Calculated properties

r2SCAN meta-GGA gives HoTiGe (P4/nmm) (remark: 4f moments left out) a net magnetic moment of 0.16 μB/atom.
r2SCAN+rVV10 gives Pd2SnSb (P-6m2) a net magnetic moment of 0.00 μB/atom.
r2SCAN0 gives Cs24Pr7WO24 (Cm) a formation energy of -1.88 eV/atom.
r2SCAN meta-GGA gives HfGe (Cmcm) a net magnetic moment of 0.00 μB/atom.